{"formula": "CrB-type VB", "sg": "Cmcm", "case": "(001) surface, ending in VB over VB", "xc": "r²SCAN", "mean in-plane tensile surface stress [N/m]": 2.8}
{"formula": "Heusler InTiPd₂(110)", "case": "InTiPd2-terminated, with InTiPd2 beneath", "xc": "r²SCAN", "mean in-plane tensile surface stress [N/m]": 2.3}
{"formula": "In₃Zr(101)", "sg": "I4/mmm", "case": "terminated by a half-occupied layer of In, with In and Zr beneath", "xc": "r²SCAN", "mean in-plane tensile surface stress [N/m]": 1.6}
{"formula": "ScCoSi2", "sg": "Cmcm", "case": "(021) surface, ending in Sc over Si", "xc": "r²SCAN", "mean in-plane tensile surface stress [N/m]": 3.0}
{"formula": "Cr₂Sr₃O₈(011̄5)", "sg": "R3̄m", "case": "O-terminated, with 2 O beneath", "xc": "r²SCAN", "mean in-plane tensile surface stress [N/m]": 0.9}
{"formula": "theta-Ni2Si", "sg": "P63/mmc", "case": "(0001) surface, ending in half a plane of Ni over NiSi", "xc": "r²SCAN", "mean in-plane tensile surface stress [N/m]": 1.5}
{"formula": "hcp Os(101̄1)", "case": "Os-terminated, with Os beneath", "xc": "r²SCAN", "mean in-plane tensile surface stress [N/m]": 4.0}
{"formula": "Ti₄CN₃(121)", "sg": "P2/c", "case": "Ti₄CN₃-terminated, with Ti₄CN₃ beneath", "xc": "r²SCAN", "mean in-plane tensile surface stress [N/m]": 4.1}